We ran r²SCAN on cubic Cs₂HgZrF₆ in Fm3̄m and found that its V/N is 24.4 Å³/atom.
We ran r²SCAN on tetragonal NaAg₂PS₄ in I4̄2m and found that its V/N is 22.4 Å³/atom.